Simulation summary

compound  space group  case  functional  remark  result
isolated slab with 7 metal-atom layers built from bulk P21/c Hf0.5Zr0.5O2 in the (001) orientation  -  Hf and Zr in alternate planes, bare  HSE06 on r²SCAN+rVV10 geometries  not checked against measurements  surface energy γ (mean of both faces) 1.54 J/m2; ΔE vs. bulk monoclinic (P21/c) 366.4 meV per cation; ΔE_bulk of the parent phase relative to the m-phase (P21/c) 0.1 meV per cation; absolute vacuum-level difference between the two surfaces 0.11 eV
a free-standing (100) film of 6 cation layers cut from monoclinic (P21/c) HfO2  -  with 1 × (O added as a peroxide) on each face per 27 Å² cell  one-shot HSE06 on r²SCAN+rVV10 orbitals and geometries  not checked against measurements  surface energy γ (mean of both faces, relative to the crystal and free O2 at 0 K) 2.21 J/m2; E_form from bulk monoclinic P21/c and free molecular O2 at 0 K 625.1 meV per cation; reaction energy per O added to the bare film as a peroxide from O2 (negative if favourable) 0.651 eV; IE shift vs. bare film (from bulk Ev, avg. of both faces) 0.66 eV
freestanding ZrO2 membrane with (110) faces and 6 cation layers, derived from the tetragonal P42/nmc polymorph  -  indexed on a 3.6 × 3.6 × 5.2 Å cell, with 1 × (O replaced by 2 Cl) on each face per 26 Å² cell  one-shot HSE06 on r²SCAN+rVV10 orbitals and geometries  not checked against measurements; it may have no barrier to the lower form; only metastable  surface energy γ (mean of both faces, relative to the crystal and free HCl and H2O at 0 K) 1.04 J/m2; energy with respect to the bulk monoclinic (P21/c) phase and isolated HCl and H2O molecules at 0 K 382.3 meV per cation; total-energy change per oxygen atom of the bare film replaced by 2 Cl, with uptake of HCl and release of H2O (exothermic if negative) -1.233 eV; IE shift vs. bare film (from bulk Ev, avg. of both faces) 0.91 eV
CoSi2  -  (375) slab, fluorite structure, unreconstructed, terrace ending in a whole Si-Co-Si layer, vicinal to (111), third lowest-energy edge termination in PBEsol at midway chemical potentials, whose least coordinated atom is Co with 4 neighbours, with 1 fewer Si atom per period than the crystal and its terraces would have  r²SCAN+rVV10 on rescaled PBEsol geometries  not checked against measurements  surface energy γ (chemical potentials midway between the pure elements' limits) 2.42 J/m2
Rh2Si  Pnma  (011) surface, outer planes as cut: Si2/Si2/Rh2/Rh2 at depths of 0.0/1.0/1.1/2.1 Å, axes: 5.5 × 3.9 × 7.4 Å  r²SCAN+rVV10//rev-vdW-DF2  not checked against measurements  surface energy γ (at mid-range chemical potentials) 2.66 J/m2
a free-standing (101) film of 6 cation layers cut from rutile (P42/mnm) TiO2  -  2×1 cell, with 1 H2O taken up on each face per 50 Å² cell  LDA on r²SCAN+rVV10 geometries  the same calculation in r2SCAN+rVV10 missed its lab check  surface energy γ (mean of both faces, relative to the crystal and free H2O at 0 K) 0.79 J/m2; mean H2O uptake energy per molecule, relative to the adsorbate-free film (negative if downhill) -1.784 eV
a free-standing (0001) film of 2 cation layers cut from wurtzite (P63mc) AlN  -  2×2 cell, with 3 × (F⁻ added on the positive face and H⁺ added on the negative face) per 33 Å² cell  PBEsol on r²SCAN+rVV10 geometries  not checked against measurements  surface energy γ (mean of both faces, relative to the crystal and free HF at 0 K) -0.07 J/m2; ΔE vs. bulk WZ (P63mc) + free HF at 0 K -36.2 meV per cation
PtSi  #62  (101) slab, outer planes as cut: Si/Si/Pt/Pt at depths of 0.0/0.7/0.8/0.9 Å, axes: 5.7 × 3.6 × 6.0 Å  r²SCAN+rVV10//rev-vdW-DF2  not checked against measurements  surface energy γ 1.75 J/m2
(110) slab in vacuum with 12 cation layers cleaved from bulk rock-salt ZnO (space group Fm-3m)  -  bare  PBEsol on r²SCAN+rVV10 geometries  not checked against measurements  surface energy γ (mean of both faces) 1.61 J/m2; formation energy E_f with respect to bulk wurtzite (P63mc) 441.0 meV per cation; energy of the crystal that it was cut from relative to the bulk wurtzite (P63mc) phase 226.5 meV per cation; absolute vacuum-level difference between the two surfaces 0.00 eV